Simulation summary

When the etch step (*Si)2(*SiF)SiF + F(g) → (*Si)(*SiF)SiF2 + *Si• (F• breaking the Si-Si back bond; biaxially strained by -2%) on (2×1) Si(100) with F on every dimer atom, one each (periodic surface cell, 1.14 nm² in area) is calculated with RPBE//r2SCAN+rVV10 (remark: not checked against measurements; its electronic state is in doubt), the reaction energy (from the separated reactants to the product) is -3.45 eV and the reaction energy (from the separated reactants to the product, at the best site found) is -3.38 eV.
When CH2C* → CH2* + C* on Al/Ru-terminated RuAl(110) is calculated with r2SCAN+rVV10//rev-vdW-DF2 (remark: not checked against measurements; the slab's lower magnetic state isn't used), the reaction energy (each species adsorbed separately) is 0.03 eV.